monoclinic AlPN2 [C2/m], two-dimensional crystal, 1L nanosheet by PBE0@PBE => computed smallest valence-to-conduction band gap at the same k-point 4.083 eV
trigonal Al3N2P [P3m1], cadmium substituting for aluminum (next to 1 N), 8.33% Cd substitution by GGA-PBE => unit-cell parameter a 3.294 Å, lattice parameter c 8.669 Å, mean separation between the doped site and its nearest neighbour (NN) 2.187 Å, per-atom volume change ΔV/V0 0.772 %